DFT results

PET-OMat-S (machine-learned potential) predicts that ZrRhPdCu (space group Pmmm, orthorhombic) has a bulk modulus of 169 GPa.
PET-OMAD-S (machine-learned potential) predicts that Al4CN2O (space group I-42m, tetragonal) (at 3 GPa) has a mean lattice thermal conductivity at 300 K of 98.13 W/(m K), a lattice thermal conductivity across the c axis at 300 K of 99.25 W/(m K), a lattice thermal conductivity along the c axis at 300 K of 95.89 W/(m K) and a mean lattice thermal conductivity at 300 K with a single isotope of each element of 98.28 W/(m K).
r²SCAN predicts that Ba2OsBiO6 (space group R-3, rhombohedral) (at 3 GPa) (remark: not the ground state) has a largest spin moment on one atom of 1.616 μB.
BEEF-vdW predicts that NbZnI4 (space group C2/m) has a volume of 36 Å³/atom.